{"formula": "Ni2CuSn", "sg": "P3m1", "case": "(0001)-plane biaxial strain: -3%", "xc": "DFT-LDA", "density of states within about 0.4 eV of the Fermi level [states/eV per atom]": 0.577}
{"formula": "TaS2", "sg": "C2/m", "xc": "PBE+D3(BJ)", "density of states within about 0.4 eV of the Fermi level [states/eV per atom]": 0.439}
{"formula": "Ge2SiC", "sg": "Pmm2", "case": "under 7.5 GPa", "xc": "GFN1-xTB (tight binding)", "density of states within about 0.4 eV of the Fermi level [states/eV per atom]": 0.215}
{"formula": "MgV2O4", "sg": "I41/amd", "case": "+0.5% biaxial strain in the (001) plane", "xc": "DFT (PBEsol)", "density of states within about 0.4 eV of the Fermi level [states/eV per atom]": 0.637, "energy relative to the unstrained cell [meV/atom]": 0.378, "mean in-plane stress, positive in tension [GPa]": 1.042}
{"formula": "CoAg2Al2", "sg": "R-3m", "case": "ferromagnetic", "xc": "LAK", "density of states within about 0.4 eV of the Fermi level [states/eV per atom]": 0.433, "spin polarisation near the Fermi level [%]": -24.50, "largest spin moment on one atom [μB]": 1.344}
{"formula": "Ta3WS8", "sg": "Imm2", "xc": "DFT-LDA", "density of states within about 0.4 eV of the Fermi level [states/eV per atom]": 0.512}
{"formula": "PbRu3O8", "sg": "Cmmm", "xc": "DFT (r2SCAN)", "density of states within about 0.4 eV of the Fermi level [states/eV per atom]": 0.589}
{"formula": "Sr4PdPb", "sg": "Pmn21", "case": "uniaxial [010] strain of -2.4%", "xc": "DFT (PBE)", "density of states within about 0.4 eV of the Fermi level [states/eV per atom]": 0.596, "energy relative to the unstrained cell [meV/atom]": 1.637, "uniaxial stress, positive in tension [GPa]": -0.592}
{"formula": "Sn2Si4C5Ge", "sg": "P3m1", "case": "(10-10)-plane biaxial strain: +2.4%", "xc": "DFT (r2SCAN)", "density of states within about 0.4 eV of the Fermi level [states/eV per atom]": 0.120, "energy relative to the unstrained cell [meV/atom]": 16.99, "mean in-plane stress, positive in tension [GPa]": 8.004}
{"formula": "Ba2YCu3O8", "sg": "P4/mmm", "case": "(100)-plane biaxial strain: +1.5%", "xc": "DFT (PBEsol)", "density of states within about 0.4 eV of the Fermi level [states/eV per atom]": 0.538, "energy relative to the unstrained cell [meV/atom]": 2.932, "mean in-plane stress, positive in tension [GPa]": 2.695}
{"formula": "TiP", "sg": "Fm-3m", "case": "starting from the C2/m structure", "xc": "DFT (PBEsol)", "density of states within about 0.4 eV of the Fermi level [states/eV per atom]": 0.625}
{"formula": "B7N6P", "sg": "I-4m2", "xc": "revPBE+D3(BJ)", "density of states within about 0.4 eV of the Fermi level [states/eV per atom]": 0.029}
{"formula": "BaSr2Nb3O9", "sg": "P4/mmm", "xc": "optB88-vdW", "remark": "doubtful", "density of states within about 0.4 eV of the Fermi level [states/eV per atom]": 0.236}
{"formula": "Co3NiSi8", "sg": "Pm-3m", "xc": "DFT (PBEsol)", "remark": "doubtful", "density of states within about 0.4 eV of the Fermi level [states/eV per atom]": 0.299}
{"formula": "In2Ga4NSb5", "sg": "P3m1", "xc": "DFT (PBEsol)", "density of states within about 0.4 eV of the Fermi level [states/eV per atom]": 0.212}
{"formula": "Ru7B3", "sg": "P63mc", "case": "(10-10)-plane biaxial strain: +2%", "xc": "DFT (r2SCAN)", "density of states within about 0.4 eV of the Fermi level [states/eV per atom]": 0.860, "energy relative to the unstrained cell [meV/atom]": 13.48, "mean in-plane stress, positive in tension [GPa]": 9.163}
{"formula": "La3TiSc2O9", "sg": "Cmmm", "xc": "DFT (PBEsol)", "density of states within about 0.4 eV of the Fermi level [states/eV per atom]": 0.390, "spin polarisation near the Fermi level [%]": 13.47, "largest spin moment on one atom [μB]": 0.321}
{"formula": "GeSi3C3Sn", "sg": "Pm", "xc": "DFT (PBE)", "density of states within about 0.4 eV of the Fermi level [states/eV per atom]": 0.119}
{"formula": "ordered MoTa0.5Nb0.5O4", "sg": "Cmm2", "xc": "DFT (PBEsol)", "density of states within about 0.4 eV of the Fermi level [states/eV per atom]": 0.404}
{"formula": "Mg14SnSb", "sg": "Amm2", "xc": "DFT (PBEsol)", "density of states within about 0.4 eV of the Fermi level [states/eV per atom]": 0.417}
{"formula": "Ca3LaGe8", "sg": "P-4m2", "xc": "optB88-vdW", "density of states within about 0.4 eV of the Fermi level [states/eV per atom]": 0.338}
{"formula": "V2O5", "sg": "Pmm2", "xc": "DFT (PBE)", "density of states within about 0.4 eV of the Fermi level [states/eV per atom]": 0.149}
{"formula": "In2AlAsSb2", "sg": "C2/m", "xc": "DFT (PBEsol)", "density of states within about 0.4 eV of the Fermi level [states/eV per atom]": 0.348}
{"formula": "ordered Hf0.375Ti0.625N", "sg": "P2/m", "xc": "r2SCAN+rVV10", "density of states within about 0.4 eV of the Fermi level [states/eV per atom]": 0.386}